PBEsol run on tetragonal Ru-Al compound RuAl2 (space group I4/mmm, No. 139), -0.75% (100) biaxial strain finished: E_strain = 1.717 meV per atom, average of the two in-plane principal stresses (tension taken as positive) = -2.572 GPa
EAM (force field) run on tetragonal Ti-Ag compound Ti2Ag5 (space group I4/mmm, No. 139), uniaxial [100] strain of +0.75% finished: E_strain = 0.232 meV per atom, σ_uniaxial (tensile > 0) = 0.556 GPa